Calculated properties

PET-OMat-S (machine-learned potential) gives MgCN₂ (space group R3̄m, #166) a heat of formation of -0.71 eV atom⁻¹. Measurements on MgCN2 (R-3m) find a formation enthalpy of -60.3 kcal/mol, or -0.654 eV/atom (298 K).

HSE06 gives a neutral Ba monovacancy (V_Ba) (next to 6 As and 6 Au) in Ba₃Au₂Zn₂As₄ (space group P3̄m1, #164) (33 atoms per supercell) a computed electronic gap between occupied and empty levels of 0.000 eV.

HSEsol gives Ta substituting for Sr in tetragonal SrHfO3 (space group I4/mcm) (1 in 8) a computed largest energy gap near the Fermi level of 3.614 eV, a computed electronic gap between occupied and empty levels of 1.544 eV, a total magnetic moment per cell of 3 μB and a largest single-site spin moment (m_max) of 1.875 μB. Measurements on undoped SrHfO3 (cubic perovskite, Pm-3m) find a band gap of 6.1 eV.

r²SCAN+D3(BJ)-ATM gives the (100) surface of LaS2 (space group Pnma) (8.0 Å film) an E_vac − E_CBM of 4.14 eV.